Task: estimate the ωB97M-V//r2SCAN+rVV10 result for the etch step (*O)2SiF(OH) + HF(g) + NH3(g) → (*O)SiF2(OH) + *OH + NH3(g) (HF breaking the Si-O back bond, with NH3 as the proton's relay) on amorphous SiO$_{2}$ with an OH coverage of 4.1 nm⁻² (initial first coordination shell of one Si: F at 1.59 Å and O at 1.59, 1.61, 1.63 Å, in-plane cell area 1.45 nm²) (remark: not checked against measurements; a better way to the gas may need less; one patch of a glass that a learned potential made; one site of one small amorphous model; the reference surface relaxed to a lower form; the surface is metastable, as it has a lower form).
Answer: desorption energy of the product molecule 0.72 eV